DFT results

Crystal & System & Theory & Remark & Result \\
\hline
hydroxylated cubic bixbyite Y$_2$O$_3$(111) with 3.1 bridging OH groups per nm² & reaction O-H* + HfCl4 → O-HfCl3* + HCl (first ligand exchange), 1.94 nm² cell & r²SCAN+rVV10 & the saddle may be that of another motion & d(H–Cl) at the TS (bond formed) 1.29 Å; d(Hf–O) at the TS (bond formed) 1.92 Å; transition-state interatomic distance of the O–H bond broken in the reaction 2.61 Å; transition-state interatomic distance of the Hf–Cl bond broken in the reaction 2.90 Å; ν$_i$(TS), lower bound 189 cm-1 \\
clean W(110) & reaction Hf(NMe2)4 → C8H23HfN4* + H* (by C-H scission; Hf(NMe2)4 = tetrakis(dimethylamido)hafnium) at a full inhibitor layer of benzenethiol (bound by PhSH → C6H5* + S* + ½ H2; 2.0 per nm²), 1.48 nm² cell, gas at 10 Pa & transition-state theory on optB88-vdW//r²SCAN+rVV10 & not checked against measurements; a product has no bond to the surface, and might desorb; an unconfirmed saddle; assumes that the H is carried off; with estimated vibrations & log10 of the net rate per site in s⁻¹ at 150 °C, ignoring competing reactions -0.3; log10 of the net rate per site in s⁻¹ at 250 °C, ignoring competing reactions -1.5; log10 of the net rate per site in s⁻¹ at 350 °C, ignoring competing reactions -2.4 \\
the reaction HCOOH* → HCOO* + H* on Rh(111) precovered with 6.0 CO per nm² & 1.01 nm² cell & rev-vdW-DF2 & not checked against measurements & reaction energy relative to isolated adsorbed species, without coadsorbate interactions -0.39 eV \\
unpassivated clean InAs(110) surface & reaction Bi (adatom) + As (top layer) → Bi (top layer) + As (adatom) (an adatom's exchange into the top layer), 1.57 nm² cell & RPBE//r²SCAN+rVV10 & not checked against measurements & E$_{rxn}$ 0.56 eV; ΔE$_r$ (product at best site found) 0.51 eV \\